compound; space group; functional; result
Nb8Ru; I4/mmm; DFT (r2SCAN); "absorptive part of the interband relative permittivity at 0.5 eV 120; absorptive part of the interband relative permittivity at 0.75 eV 59; absorptive part of the interband relative permittivity at 1 eV 42; absorptive part of the interband relative permittivity at 1.25 eV 32; absorptive part of the interband relative permittivity at 1.5 eV 28; absorptive part of the interband relative permittivity at 2 eV 29"
CaLaCuZn; #216; DFT (r2SCAN); "absorptive part of the interband relative permittivity at 3 eV 5.9; absorptive part of the interband relative permittivity at 5 eV 6.5"